{"formula": "amorphous In-Ga oxide (In:Ga = 2:1)", "case": "O atom (neighbours Ga at 1.86 Å (which has 5 O), Ga at 1.87 Å (6 O), In at 2.15 Å (6 O)), defect-free, quenched sample 4, 1 eV broadening, energy scale calibrated to ZnO's measured peak", "xc": "r2SCAN with a full core hole", "remark": "not checked against measurements; a learned potential made the glass", "O K-edge σ_abs at peak 1 of 2 [Mb]": 1.00, "O K-edge XAS peak cross-section (peak 2 of 2) [Mb]": 0.88}
{"formula": "non-crystalline In-Ga oxide of metal composition In:Ga = 1:2", "case": "mean spectrum of 8 random O atoms, defect-free quenched configuration #6, spectral broadening 1 eV, measured ZnO peak used as the energy calibration standard", "xc": "LAK with a full core hole on r2SCAN geometries", "remark": "not checked against measurements; a learned potential made the glass", "O K-edge σ_abs at peak 1 of 2 [Mb]": 1.10, "O K-edge XAS peak cross-section (peak 2 of 2) [Mb]": 0.74}
{"formula": "amorphous indium gallium zinc oxide with an atomic ratio of In:Ga:Zn = 3:2:1", "case": "O atom (neighbours Zn at 1.93 Å (which has 4 O), Zn at 1.96 Å (5 O), Zn at 1.97 Å (4 O), In at 2.08 Å (5 O)), defect-free quenched configuration #3, spectral broadening 1 eV, measured ZnO peak used as the energy calibration standard", "xc": "LAK with a full core hole on r2SCAN geometries", "remark": "not checked against measurements; a learned potential made the glass", "O K-edge σ_abs at peak 1 of 3 [Mb]": 1.02, "O K-edge XAS peak cross-section (peak 2 of 3) [Mb]": 0.72, "peak absorption cross section σ_peak at the oxygen K edge (3rd peak out of 3) [Mb]": 0.35}
{"formula": "amorphous In-Zn oxide (In:Zn = 1:5)", "case": "O atom (neighbours Zn at 2.03 Å (which has 4 O), In at 2.15 Å (5 O), In at 2.21 Å (5 O), In at 2.28 Å (6 O); 2.7 Å from the defect) at an O vacancy (charge 0; the missing O was bonded to 1 In and 3 Zn; nearest metals Zn at 1.7 Å, Zn at 1.8 Å, Zn at 2.1 Å, In at 2.2 Å and Zn at 2.9 Å), 1 eV broadening, energy scale calibrated to ZnO's measured peak", "xc": "LAK with a full core hole on r2SCAN geometries", "remark": "not checked against measurements; a learned potential made the glass; it may ionize in a larger cell", "O K-edge σ_abs at peak 1 of 3 [Mb]": 1.04, "O K-edge XAS peak cross-section (peak 2 of 3) [Mb]": 0.73, "peak absorption cross section σ_peak at the oxygen K edge (3rd peak out of 3) [Mb]": 0.48}
{"formula": "amorphous Ga-Zn oxide (Ga:Zn = 2:1)", "case": "O atom (of a hydroxyl; neighbours Ga at 1.89 Å (which has 4 O), Ga at 2.14 Å (5 O); H at 0.979 Å; 0.98 Å from the defect) at interstitial H (charge +1; as a hydroxyl; nearest metals Ga at 2.3 Å, Ga at 2.6 Å, Ga at 2.7 Å, Ga at 3.1 Å and Ga at 3.3 Å), 1 eV broadening, energy scale calibrated to ZnO's measured peak", "xc": "r2SCAN with half a core hole", "remark": "not checked against measurements; a learned potential made the glass; includes a lasting rearrangement of the glass", "O K-edge σ_abs at peak 1 of 2 [Mb]": 1.09, "O K-edge XAS peak cross-section (peak 2 of 2) [Mb]": 1.34}
{"formula": "amorphous In-Zn oxide (In:Zn = 1:2)", "case": "O atom (of a hydroxyl; neighbours In at 2.10 Å (which has 6 O), Zn at 2.11 Å (4 O), Zn at 2.43 Å (5 O); H at 0.968 Å; 0.97 Å from the defect) at interstitial H (charge +1; as a hydroxyl; nearest metals Zn at 2.5 Å, In at 2.6 Å, Zn at 2.6 Å, Zn at 2.6 Å and In at 3.0 Å), 1 eV broadening, energy scale calibrated to ZnO's measured peak", "xc": "r2SCAN with a full core hole", "remark": "not checked against measurements; a learned potential made the glass; includes a lasting rearrangement of the glass", "O K-edge σ_abs at peak 1 of 3 [Mb]": 1.51, "O K-edge XAS peak cross-section (peak 2 of 3) [Mb]": 0.79, "peak absorption cross section σ_peak at the oxygen K edge (3rd peak out of 3) [Mb]": 0.61}
{"formula": "non-crystalline Ga-Zn oxide of metal composition Ga:Zn = 1:2", "case": "O atom (neighbours Ga at 1.86 Å (which has 4 O), Ga at 2.01 Å (5 O), Zn at 2.07 Å (4 O), Zn at 2.37 Å (4 O)), defect-free quenched configuration #3, spectral broadening 1 eV, measured ZnO peak used as the energy calibration standard", "xc": "LAK with a full core hole on r2SCAN geometries", "remark": "not checked against measurements; a learned potential made the glass", "O K-edge σ_abs at peak 1 of 2 [Mb]": 1.32, "O K-edge XAS peak cross-section (peak 2 of 2) [Mb]": 0.58}
{"formula": "amorphous In-Ga-Zn oxide (In:Ga:Zn = 2:2:1)", "case": "O atom (neighbours Ga at 1.87 Å (which has 4 O), Zn at 1.97 Å (4 O), Zn at 2.07 Å (5 O), In at 2.36 Å (6 O)), defect-free, quenched sample 7, 1 eV broadening, energy scale calibrated to ZnO's measured peak", "xc": "r2SCAN with half a core hole", "remark": "not checked against measurements; a learned potential made the glass", "O K-edge peak absorption cross section (single peak) [Mb]": 1.61}
{"formula": "non-crystalline InGaZnO4 formed by cooling at 3 kelvin per picosecond", "case": "O atom (neighbours Ga at 1.90 Å (which has 4 O), Zn at 1.95 Å (4 O), In at 2.18 Å (5 O), In at 2.36 Å (6 O); 2.63 Å from the defect) at an O vacancy (charge 0; the missing O was bonded to 1 In, 1 Ga and 2 Zn; nearest metals Ga at 1.5 Å, Zn at 1.5 Å, In at 2.2 Å, Zn at 2.5 Å and Zn at 3.6 Å), 1 eV smearing, energy calibration from the experimental ZnO peak position", "xc": "LAK with a full core hole on r2SCAN geometries", "remark": "not checked against measurements; a learned potential made the glass", "O K-edge σ_abs at peak 1 of 2 [Mb]": 0.94, "O K-edge XAS peak cross-section (peak 2 of 2) [Mb]": 1.03}
{"formula": "amorphous indium gallium zinc oxide with an atomic ratio of In:Ga:Zn = 3:1:2", "case": "mean spectrum of 8 random O atoms, defect-free quenched configuration #5, spectral broadening 1 eV, measured ZnO peak used as the energy calibration standard", "xc": "r2SCAN with half a core hole", "remark": "not checked against measurements; a learned potential made the glass", "O K-edge σ_abs at peak 1 of 2 [Mb]": 0.96, "O K-edge XAS peak cross-section (peak 2 of 2) [Mb]": 0.98}
{"formula": "amorphous indium gallium zinc oxide with an atomic ratio of In:Ga:Zn = 1:3:2", "case": "O atom (neighbours Ga at 1.86 Å (which has 4 O), Ga at 1.92 Å (5 O), In at 2.13 Å (5 O)), defect-free quenched configuration #7, spectral broadening 1 eV, measured ZnO peak used as the energy calibration standard", "xc": "r2SCAN with a full core hole", "remark": "not checked against measurements; a learned potential made the glass", "O K-edge σ_abs at peak 1 of 2 [Mb]": 1.71, "O K-edge XAS peak cross-section (peak 2 of 2) [Mb]": 0.34}
{"formula": "amorphous indium gallium zinc oxide with an atomic ratio of In:Ga:Zn = 1:4:1", "case": "O atom (neighbours Ga at 1.87 Å (which has 4 O), Zn at 1.93 Å (4 O), In at 2.23 Å (6 O); 1.43 Å from the defect) at an O vacancy (charge +2; the missing O was bonded to 2 Ga and 1 Zn; nearest metals Zn at 2.0 Å, Ga at 2.3 Å, Ga at 2.6 Å, In at 3.0 Å and Ga at 3.7 Å), 1 eV smearing, energy calibration from the experimental ZnO peak position", "xc": "LAK with a full core hole on r2SCAN geometries", "remark": "not checked against measurements; a learned potential made the glass; includes a lasting rearrangement of the glass", "O K-edge σ_abs at peak 1 of 3 [Mb]": 1.19, "O K-edge XAS peak cross-section (peak 2 of 3) [Mb]": 0.78, "peak absorption cross section σ_peak at the oxygen K edge (3rd peak out of 3) [Mb]": 0.37}
{"formula": "amorphous In-Ga-Zn oxide (In:Ga:Zn = 1:1:2)", "case": "O atom (neighbours Ga at 1.96 Å (which has 5 O), Zn at 2.08 Å (5 O), In at 2.15 Å (6 O), In at 2.18 Å (5 O)), defect-free, quenched sample 7, 1 eV broadening, energy scale calibrated to ZnO's measured peak", "xc": "r2SCAN with a full core hole", "remark": "not checked against measurements; a learned potential made the glass", "O K-edge σ_abs at peak 1 of 2 [Mb]": 0.98, "O K-edge XAS peak cross-section (peak 2 of 2) [Mb]": 0.88}
{"formula": "amorphous Ga-Zn oxide (Ga:Zn = 1:1)", "case": "O atom (neighbours Ga at 1.91 Å (which has 5 O), Zn at 1.98 Å (4 O), Zn at 2.00 Å (5 O), Zn at 2.02 Å (4 O)), defect-free, quenched sample 8, 1 eV broadening, energy scale calibrated to ZnO's measured peak", "xc": "LAK with a full core hole on r2SCAN geometries", "remark": "not checked against measurements; a learned potential made the glass", "O K-edge σ_abs at peak 1 of 4 [Mb]": 0.95, "O K-edge XAS peak cross-section (peak 2 of 4) [Mb]": 0.91, "peak absorption cross section σ_peak at the oxygen K edge (3rd peak out of 4) [Mb]": 0.59, "σ_abs at the 4th of 4 O K-edge maxima [Mb]": 0.43}
{"formula": "non-crystalline In-Zn oxide of metal composition In:Zn = 1:3", "case": "O atom (neighbours Zn at 1.92 Å (which has 4 O), Zn at 1.94 Å (5 O), In at 2.12 Å (5 O), In at 2.23 Å (6 O)), defect-free quenched configuration #7, spectral broadening 1 eV, measured ZnO peak used as the energy calibration standard", "xc": "r2SCAN with a full core hole", "remark": "not checked against measurements; a learned potential made the glass", "O K-edge σ_abs at peak 1 of 2 [Mb]": 1.02, "O K-edge XAS peak cross-section (peak 2 of 2) [Mb]": 0.97}
{"formula": "amorphous indium gallium zinc oxide with an atomic ratio of In:Ga:Zn = 1:2:1", "case": "O atom (neighbours Ga at 1.84 Å (which has 4 O), Ga at 1.88 Å (5 O), Zn at 2.03 Å (4 O)), defect-free quenched configuration #5, spectral broadening 1 eV, measured ZnO peak used as the energy calibration standard", "xc": "LAK with a full core hole on r2SCAN geometries", "remark": "not checked against measurements; a learned potential made the glass", "O K-edge σ_abs at peak 1 of 2 [Mb]": 1.33, "O K-edge XAS peak cross-section (peak 2 of 2) [Mb]": 0.33}
{"formula": "non-crystalline In-Zn oxide of metal composition In:Zn = 5:1", "case": "O atom (neighbours Zn at 1.90 Å (which has 4 O), In at 2.09 Å (6 O), In at 2.22 Å (6 O)), defect-free quenched configuration #6, spectral broadening 1 eV, measured ZnO peak used as the energy calibration standard", "xc": "LAK with a full core hole on r2SCAN geometries", "remark": "not checked against measurements; a learned potential made the glass", "O K-edge σ_abs at peak 1 of 3 [Mb]": 0.71, "O K-edge XAS peak cross-section (peak 2 of 3) [Mb]": 0.79, "peak absorption cross section σ_peak at the oxygen K edge (3rd peak out of 3) [Mb]": 0.76}
{"formula": "amorphous indium gallium zinc oxide with an atomic ratio of In:Ga:Zn = 2:1:2", "case": "O atom (neighbours Ga at 1.86 Å (which has 5 O), In at 2.13 Å (5 O), In at 2.17 Å (6 O)), defect-free quenched configuration #5, spectral broadening 1 eV, measured ZnO peak used as the energy calibration standard", "xc": "r2SCAN with a full core hole", "remark": "not checked against measurements; a learned potential made the glass", "O K-edge σ_abs at peak 1 of 2 [Mb]": 0.95, "O K-edge XAS peak cross-section (peak 2 of 2) [Mb]": 0.72}
{"formula": "non-crystalline Ga-Zn oxide of metal composition Ga:Zn = 5:1", "case": "O atom (neighbours Ga at 1.86 Å (which has 4 O), Ga at 1.89 Å (4 O), Zn at 1.99 Å (4 O); 2.47 Å from the defect) at an O vacancy (charge +2; the missing O was bonded to 2 Ga and 1 Zn; nearest metals Zn at 2.1 Å, Ga at 2.4 Å, Ga at 2.6 Å, Ga at 2.9 Å and Ga at 3.2 Å), 1 eV smearing, energy calibration from the experimental ZnO peak position", "xc": "r2SCAN with a full core hole", "remark": "not checked against measurements; a learned potential made the glass", "O K-edge σ_abs at peak 1 of 3 [Mb]": 1.51, "O K-edge XAS peak cross-section (peak 2 of 3) [Mb]": 0.54, "peak absorption cross section σ_peak at the oxygen K edge (3rd peak out of 3) [Mb]": 0.43}
{"formula": "non-crystalline In-Zn oxide of metal composition In:Zn = 2:1", "case": "O atom (neighbours In at 2.07 Å (which has 5 O), In at 2.12 Å (5 O), In at 2.16 Å (5 O)), defect-free quenched configuration #7, spectral broadening 1 eV, measured ZnO peak used as the energy calibration standard", "xc": "r2SCAN with a full core hole", "remark": "not checked against measurements; a learned potential made the glass", "O K-edge σ_abs at peak 1 of 4 [Mb]": 0.99, "O K-edge XAS peak cross-section (peak 2 of 4) [Mb]": 0.86, "peak absorption cross section σ_peak at the oxygen K edge (3rd peak out of 4) [Mb]": 0.79, "σ_abs at the 4th of 4 O K-edge maxima [Mb]": 0.37}
{"formula": "amorphous Ga2O3 (a-Ga2O3)", "case": "mean spectrum of 8 random O atoms, defect-free quenched configuration #6, spectral broadening 1 eV, measured ZnO peak used as the energy calibration standard", "xc": "LAK with a full core hole on r2SCAN geometries", "remark": "not checked against measurements; a learned potential made the glass", "O K-edge peak absorption cross section (single peak) [Mb]": 1.05}
{"formula": "non-crystalline Ga-Zn oxide of metal composition Ga:Zn = 1:5", "case": "O atom (neighbours Ga at 1.86 Å (which has 5 O), Ga at 1.90 Å (4 O), Zn at 2.04 Å (4 O), Zn at 2.17 Å (4 O)), defect-free quenched configuration #6, spectral broadening 1 eV, measured ZnO peak used as the energy calibration standard", "xc": "LAK with a full core hole on r2SCAN geometries", "remark": "not checked against measurements; a learned potential made the glass", "O K-edge σ_abs at peak 1 of 3 [Mb]": 1.34, "O K-edge XAS peak cross-section (peak 2 of 3) [Mb]": 0.53, "peak absorption cross section σ_peak at the oxygen K edge (3rd peak out of 3) [Mb]": 0.51}
{"formula": "amorphous indium gallium zinc oxide with an atomic ratio of In:Ga:Zn = 2:1:1", "case": "O atom (neighbours Zn at 1.99 Å (which has 4 O), Zn at 2.04 Å (4 O), In at 2.11 Å (4 O), In at 2.23 Å (6 O)), defect-free quenched configuration #8, spectral broadening 1 eV, measured ZnO peak used as the energy calibration standard", "xc": "r2SCAN with half a core hole", "remark": "not checked against measurements; a learned potential made the glass", "O K-edge peak absorption cross section (single peak) [Mb]": 1.51}
{"formula": "amorphous indium gallium zinc oxide with an atomic ratio of In:Ga:Zn = 5:1:6", "case": "O atom (neighbours Zn at 1.94 Å (which has 3 O), Zn at 1.97 Å (4 O), Zn at 1.99 Å (3 O), Zn at 2.03 Å (4 O); 2.61 Å from the defect) at an O vacancy (charge 0; the missing O was bonded to 2 In and 2 Zn; nearest metals In at 1.7 Å, Zn at 1.7 Å, In at 2.4 Å, Zn at 2.7 Å and Zn at 3.1 Å), 1 eV smearing, energy calibration from the experimental ZnO peak position", "xc": "LAK with a full core hole on r2SCAN geometries", "remark": "not checked against measurements; a learned potential made the glass", "O K-edge σ_abs at peak 1 of 3 [Mb]": 1.07, "O K-edge XAS peak cross-section (peak 2 of 3) [Mb]": 0.78, "peak absorption cross section σ_peak at the oxygen K edge (3rd peak out of 3) [Mb]": 0.38}